{"compound": "CdInAlO4", "space_group": "No. 160", "system": "(11-20)-oriented surface, slab thickness = 8.4 Å", "method": "PBE", "mean NN distance [angstrom]": 1.987, "slab thickness between the outermost nuclei [angstrom]": 7.389, "shortest interatomic contact [angstrom]": 1.790}
{"compound": "Ir4Pd", "space_group": "No. 12", "system": "(100)-oriented surface, slab thickness = 11.9 Å", "method": "PBE", "surface energy γ [J/m²]": 2.44}
{"compound": "Ir2P", "system": "(111) slab, t ≈ 10 Å, outermost Ir atoms replaced with Co", "method": "PW91", "net magnetic moment μ [μB/atom]": 0.25}
{"compound": "MnIrSi", "space_group": "No. 62", "method": "LDA", "E_form [eV atom⁻¹]": -0.40}